First-principles data

4H-CSi, Co atom occupying a Si lattice site (Co_Si), 4H, hexagonal Si site, charge state +1 by DFT-r2SCAN -> Co displacement from the ideal lattice site 0.02 Å